First-principles data

formula & space group & case & theory & remark & result \\
\hline
O interstitial at the SiO$_2$/Si$_{0.5}$Ge$_{0.5}$(001) interface (Si$_{0.5}$Ge$_{0.5}$ strained to Si) & - & 3.7 Å deep in a-SiO$_2$ from interface 2, 1 O + 1 Si bonded in charge state 0, 2 Si bonded in charge state -2 & hybrid DFT (HSE06) & one site in one model; one charge is only metastable; not converged with the cell's size; its depth differs with its charge; this method missed its lab check & transition level above valence band of Si0.5Ge0.5 (0/-2) -0.40 eV; transition level below conduction band of Si0.5Ge0.5 (0/-2) 1.14 eV; transition level above valence band of amorphous SiO2 (0/-2) 4.05 eV; transition level below conduction band of amorphous SiO2 (0/-2) 3.42 eV; transition level above valence band of Si0.5Ge0.5 (-1/-2) -0.41 eV; transition level below conduction band of Si0.5Ge0.5 (-1/-2) 1.14 eV \\
gas-phase dissociation Ti(MeCp)H3⁺ (rearranged) → TiH3 + MeCp⁺ & - & - & ωB97M-V//ωB97X-D3(BJ) & not checked against measurements; unsure, as CCSD(T) disagrees; a ground state's spin is unsure & dissociation energy at 0 K 4.20 eV \\
Ru(0001), with a full layer of H in fcc hollows & - & Cl atom (bonded to Al; one of 2 alike) of intact adsorbed AlMeCl2, coverage 0.99 per nm² & RPBE ΔSCF on r2SCAN+rVV10 geometries & its lab check passed, but had no case like this & core-level Cl 2p3/2 binding energy (from the Fermi level, calibrated to one measured line) 198.05 eV \\
gas-phase reaction RhF$_6$ + HCl → RhClF$_5$ + HF & - & - & ωB97X-D3(BJ) & - & transition-state entropy at 298 K and 1 bar (relative to the separated reactants, quartet path, step 2 of 2) -98.4 J/(mol K); zero-point contribution to the transition-state enthalpy (relative to the separated reactants, quartet path, step 2 of 2) 7.1 kJ/mol \\
In-Ga-Zn oxide (amorphous, 1:3:2 metal atomic ratio) & - & O atom (bonded to 1 In and 2 Ga; to 1 In, 1 Ga and 2 Zn without the defect; 1.59 Å from the defect) at an O vacancy (charge +2; the missing O was bonded to 3 Ga; nearest metals Ga at 1.9 Å, Ga at 2.1 Å, Ga at 2.4 Å, Ga at 3.3 Å and Ga at 3.3 Å) & HSE06 on r2SCAN geometries & such values missed their lab check; a learned potential made the glass; includes a lasting rearrangement of the glass & quadrupole coupling C_Q of ¹⁷O 6.16 MHz \\
SiC & P63mc & N on Si's site at the C core of the basal 90° Shockley partial, 4H polytype, Burgers vector 1/3⟨1-100⟩, line along ⟨11-20⟩, glide plane (0001), core structure: glide set, with the double-period reconstruction, one defect per 12.3 Å of line & dielectric-dependent r2SCAN hybrid on r2SCAN geometries & the same calculation in r2SCAN missed its lab check in Si & binding energy to the dislocation (positive if they attract, Fermi level at mid-gap, charge 0 at the core and +1 in the bulk) 1.91 eV \\
elementary step SiH$_2$I$_2$* → SiH$_2$I* + I* at the Co/Si-terminated (110) surface of CoSi$_2$ & - & - & optB88-vdW//rev-vdW-DF2 & not checked against measurements & reaction energy (each species adsorbed separately) -1.03 eV \\
orthorhombic Pca2_1 Hf$_{0.5}$Zr$_{0.5}$O$_2$ with La and Y on 6.25% and 6.25% of the cation sites and compensating V_O on 3.12% of the O sites & - & stress-free, Hf$_{14}$Zr$_{14}$La$_2$Y$_2$O$_{62}$ SQS supercell, one configuration & hybrid DFT (HSE06) & not checked against measurements & computed band gap (counting any defect levels) 5.4 eV \\